Calculated properties

| Compound | Symmetry | System | Method | Remark | Result | lab value |
|---|---|---|---|---|---|---|
| Ca2NbN3 | C2/c | on the lattice of Sr2NbN3 | PBEsol | doubtful | harmonic mean of the directional hole effective masses 1.745 m_0 | - |
| cotunnite HfO2 | Pnma, #62 | +3% biaxial strain in the (001) plane | PBEsol | doubtful | harmonic mean of the directional hole effective masses 1.117 m_0 | - |
| Ge6Se5Te | C2/m, #12 | - | BEEF-vdW | doubtful: the gap is so narrow that the bands may be inverted | harmonic mean of the directional hole effective masses 0.081 m_0 | - |
| Bi4SiSe8 | F-43m, #216 | - | r2SCAN | - | harmonic mean of the directional hole effective masses 0.666 m_0 | - |
| Sr2Ga2O5 | Immm, #71 | - | LDA | doubtful | harmonic mean of the directional hole effective masses 1.845 m_0 | - |
| MgC2 | P42/mnm | -0.75% biaxial strain in the (110) plane | vdW-DF-C09 | - | harmonic mean of the directional hole effective masses 1.380 m_0 | - |
| La2GeBr2 | P-3m1 | +2.25% shear strain between [1-100] and [11-20] | PBEsol+D3(BJ) | doubtful: the gap is so narrow that the bands may be inverted | harmonic mean of the directional hole effective masses 0.829 m_0 | - |
| Ga4Al2As3P3 | P3m1, #156 | - | r2SCAN | - | harmonic mean of the directional hole effective masses 0.229 m_0; GH 50.93 GPa; VRH-averaged elastic modulus E 126.4 GPa; single-crystal elastic constant C11 158.5 GPa; single-crystal elastic constant C12 47.77 GPa | - |
| B1 ZnO | - | -1.5% uniaxial strain along [111] | HSEsol | doubtful | harmonic mean of the directional hole effective masses 0.733 m_0 | unstrained ZnO (P63mc): hole mass = 0.59 m_e (overall value) |
| Cu2HgSiS4 | I-42m, #121 | at 8 GPa | r2SCAN | - | harmonic mean of the directional hole effective masses 0.505 m_0 | - |
| CCl3F3Si | C2/m | - | r²SCAN+rVV10+SOC | doubtful | harmonic mean of the directional hole effective masses 2.566 m_0 | - |
| ordered Ba0.25Sr0.75ZrO3 | P-42m, #111 | +1% biaxial strain in the (001) plane | GLLB-SC | doubtful | harmonic mean of the directional hole effective masses 2.853 m_0 | - |
| Ag3P11 | Cm | at 3 GPa | r2SCAN | - | harmonic mean of the directional hole effective masses 0.334 m_0 | - |
| MgGeIn2O5 | P3m1, #156 | - | TASK | doubtful | harmonic mean of the directional hole effective masses 2.116 m_0 | - |
| CClN | R3m | - | LDA | - | harmonic mean of the directional hole effective masses 1.482 m_0; GH 7.23 GPa; VRH-averaged elastic modulus E 18.75 GPa; single-crystal elastic constant C11 18.15 GPa; single-crystal elastic constant C12 8.12 GPa | - |
| BaSrScNbO6 | R3, #146 | - | SOGGA | doubtful | harmonic mean of the directional hole effective masses 2.559 m_0 | - |
| bismuthinite (Bi2S3) | Pnma | - | LDA | - | harmonic mean of the directional hole effective masses 1.717 m_0 | - |
| ordered Cd0.6Zn0.4Te0.8Se0.2 | Cm, #8 | at 1.5 GPa | vdW-DF | - | harmonic mean of the directional hole effective masses 0.186 m_0 | - |
| tetragonal BiOBr | P4/nmm | -4.5% biaxial strain in the (001) plane | rev-vdW-DF2 | doubtful | harmonic mean of the directional hole effective masses 1.206 m_0 | - |
| Li2BaSiO4 | I-42m | -1% biaxial strain in the (100) plane | r²SCAN+rVV10 | doubtful | harmonic mean of the directional hole effective masses 1.198 m_0 | - |
| In3Ga5P7Sb | Pm | - | LAK | doubtful: the gap is so narrow that the bands may be inverted | harmonic mean of the directional hole effective masses 0.250 m_0 | - |
| ZrGeO4 | P4/nbm, #125 | -1% biaxial strain in the (001) plane | AK13 | doubtful | harmonic mean of the directional hole effective masses 2.336 m_0 | - |
| ZrSn2S2Se4 | Cm | - | LDA | doubtful: the gap is so narrow that the bands may be inverted | harmonic mean of the directional hole effective masses 0.394 m_0 | - |
| C18H12P4 | P-1 | - | optB88-vdW | doubtful | harmonic mean of the directional hole effective masses 2.022 m_0 | - |
| CsIn4I5 | R-3m, #166 | - | PBEsol | - | harmonic mean of the directional hole effective masses 0.474 m_0; GH 6.39 GPa; VRH-averaged elastic modulus E 16.95 GPa; single-crystal elastic constant C11 24.60 GPa; single-crystal elastic constant C12 9.00 GPa | - |
| RbAgC2N2 | R-3m, #166 | - | PBEsol | - | harmonic mean of the directional hole effective masses 3.502 m_0; GH 1.90 GPa; VRH-averaged elastic modulus E 5.37 GPa; single-crystal elastic constant C11 9.71 GPa; single-crystal elastic constant C12 5.21 GPa | - |
| Na3NbO8 | I-42m, #121 | - | r2SCAN | doubtful | harmonic mean of the directional hole effective masses 4.862 m_0 | - |
| ordered Mg0.4Cd0.4Hg0.2Te | Cm, #8 | +2% biaxial strain in the (001) plane, other dimensions held | r2SCAN | - | harmonic mean of the directional hole effective masses 0.290 m_0; E_strain 6.923 meV atom⁻¹; mean in-plane stress (negative in compression) 1.610 GPa | - |
| Cd4ZnS5 | R3m | - | mBJ | - | harmonic mean of the directional hole effective masses 0.610 m_0 | - |
| Sr4Sn3O10 | I4/mmm, #139 | +2.4% biaxial strain in the (100) plane | r2SCAN | - | harmonic mean of the directional hole effective masses 1.345 m_0; E_strain 14.48 meV atom⁻¹; mean in-plane stress (negative in compression) 6.832 GPa | - |
| Mg2Hg3ZnS6 | P3m1, #156 | - | EV93 | - | harmonic mean of the directional hole effective masses 0.470 m_0 | - |
| Bi4STe5 | Cm | - | GLLB-SC | - | harmonic mean of the directional hole effective masses 0.206 m_0 | - |